[r²SCAN+rVV10] AlMe3 adsorbed on bare monoclinic HfO2(001), non-dissociative adsorption, θ = 0.95 nm⁻² (remark: the surface is metastable, as it has a lower form; at best metastable, as a reacted form is lower in r2SCAN+rVV10): shortest adsorbate–surface C–Hf distance = 2.43 Å, shortest adsorbate–surface Al–O distance = 1.80 Å, maximum change in Al–C bond length upon adsorption = 0.186 Å